Simulation summary

Within DFT-LDA, tungsten at the indium position in GaInO3 II (site fraction 1/8) (remark: doubtful: the moment doesn't fit the electron count, so bands are partly filled on this k-mesh) is found to have a total spin magnetic moment of the cell of 2.439 μB and a maximum local spin moment of 1.629 μB. Within DFT (r2SCAN), a neutral iodine vacancy defect in Cs2I4Te [I4/mmm] (supercell of 28 atoms) is found to have a total spin magnetic moment of the cell of 1 μB and a maximum local spin moment of 0.464 μB. Within optB88-vdW, nitrogen at the oxygen position (site 2 of 4) in MgO8Ta2Zr [P2] (site fraction 1/16) is found to have a total spin magnetic moment of the cell of 1 μB and a maximum local spin moment of 0.666 μB. Within DFT (r2SCAN), sulfur at the fluorine position in a sheet of F2O2U (site fraction 1/14) is found to have a total spin magnetic moment of the cell of 1 μB and a maximum local spin moment of 0.674 μB. S substituting for N (4-fold site) in LiCaMgSiN3 [C2/m] (1 in 12) was studied in DFT-LDA, where its total spin magnetic moment of the cell equals 1.001 μB and its maximum local spin moment equals 0.057 μB. Vanadium at the tin position in Au2BaS4Sn [C222_1] (site fraction 1/4) was studied in optB88-vdW, where its total spin magnetic moment of the cell equals 1 μB and its maximum local spin moment equals 1.048 μB. Within DFT-LDA, bismuth at the silicon position in CaO7Si2Zr [C2] (site fraction 1/6) is found to have a total spin magnetic moment of the cell of 1 μB and a maximum local spin moment of 0.242 μB. Within mBJ, a neutral iodine vacancy defect in H2ILiSe [Pmma] (supercell of 40 atoms) is found to have a total spin magnetic moment of the cell of 1 μB and a maximum local spin moment of 0.299 μB.